Computed values

[r²SCAN+rVV10] silanol-terminated SiO₂ (α-cristobalite, (101) face) with 4.9 single ≡Si–OH sites per nm², C atom (in C9H23Al2O2; bonded to 3 H and Al; one of 3 alike) of the adsorbed product of the step O-SiMe3* + [AlMe2(OiPr)]2 → O-Al2Me3(OiPr)2* + SiMe4 (earlier: SiMe3(NMe2) binds at O-H and loses NMe2 as HNMe2), surface coverage 0.61 nm⁻² (remark: the product may have lower forms): shortest bond length C-H = 1.09 Å, longest bond length C-H = 1.10 Å, bond length C-Al = 1.96 Å, height above the adsorbate-free surface's top heavy atom = 1.6 Å